Simulation summary

Calculations on the Liᵢ defect in 2H-molybdenum disulfide (space group No. 194) with DD-RSH-CAM (remark: a lower state may be missing; this method missed its lab check) yield a q_max (stable charge states) of 1 e and a lowest stable charge state q of 0.00 e.
Calculations on an Al atom (in C2H5Al; bonded to C, and to 2 O of the surface) of the adsorbed product of the step O-H* + O-AlEt2* → (O)2AlEt* + C2H6 (earlier: AlEt3 monomer binds at O-H and loses Et as C2H6) on a-SiO₂ (4.1 OH/nm²) (adsorbed at a surface density of 0.69 × 10¹⁴ per cm²) with PBEsol ΔSCF on r2SCAN+rVV10 geometries (remark: its lab check passed, but had no case like this; one small patch, and a learned potential made the glass; the surface is metastable, as it has a lower form; its calibration, in a metal, may not carry over; the product may have lower forms) yield an EB(Al 2p3/2) (adsorbate-free surface E_vac = 0, calibrated to one experimental line) of 80.45 eV.
Calculations on AlHCl₂(a) → AlCl₂(a) + H(a) on CoAl(110)-Al/Co with r2SCAN+rVV10//rev-vdW-DF2 (remark: this method puts whole depositions too far uphill; the slab's lower magnetic state isn't used) yield a reaction energy E_rxn, non-interacting separate adsorbates of -0.23 eV.
With HSE06-D3(BJ)//r2SCAN+rVV10, we obtain for the reaction Sc* + 3 F* → Sc vacancy + ScF3(g) at a top Sc atom (originally bonded to 5 F) on ScF₃(100) at its fivefold site (1.62 nm^2 surface supercell) (remark: not checked against measurements; the vacancy's form may be peculiar to r2SCAN+rVV10) an energy change on desorption of the etch product of 5.84 eV.
With HSE06 on r2SCAN geometries, we obtain for an O atom (bonded to 1 Ga and 2 Zn; 3.78 Å from the defect) at interstitial H (charge -1; as H on metal; nearest metals Ga at 1.6 Å, Zn at 2.0 Å, In at 2.7 Å, Zn at 3.0 Å and Zn at 3.3 Å) in amorphous multicomponent oxide with In, Ga and Zn cations in a mole ratio of 4:2:3 (remark: such values missed their lab check; a learned potential made the glass; usually not the lowest form at this charge) a C_Q (e²qQ/h) of ¹⁷O of 4.50 MHz.
With RPBE//rev-vdW-DF2, we obtain for C₂H₂ on the (111) surface of iridium precovered with 16.5 silicon atoms per nm² (cell cross-section 1.03 nm^2) (remark: the same calculation in rev-vdW-DF2 missed its lab check on clean surfaces; the surface itself rearranges; the layer has a lower arrangement that the search missed; the layer is metastable) an adsorption energy (negative values indicate binding) of -2.65 eV and an E_ads − E_ads(clean surface), positive if weaker of -0.34 eV.
Calculations on the Pt_Ga defect in IGZO (space group No. 10) (cation-ordered structure, total magnetic moment 0 μB for q = +1 and 1 μB for q = 0) with HISS + one-dimensional multiphonon theory with HSE06 coupling (remark: a lower electronic state was found; such values missed their lab check badly, and real capture can be far faster) yield a σp (direct multiphonon, 300 K, q = 0) of 1.9e-16 cm².
Calculations on a 4-layer stack of BN in Ab Ca Ab Bc stacking (stacking listed bottom to top, anions in uppercase) with rev-vdW-DF2 (remark: not checked against measurements) yield an in-plane lattice constant held at the single-layer value of 2.509 Å, an areal binding energy per interlayer interface of 21.15 meV/Å², a ΔV (top vacuum − bottom vacuum) of 141.3 mV and a vertical 2D polarization (up is positive) of 1.251 pC/m.